Calculated properties

Task: estimate the PET-MAD-S 1.6 (machine-learned potential) result for PbSnPt10 [Pmmm, orthorhombic].
Answer: ΔHf -0.15 eV/atom

Q: What does HISS give for LiCd9 [Pmmm, orthorhombic]?
A: The calculated VBM–CBM gap is 0.00 eV.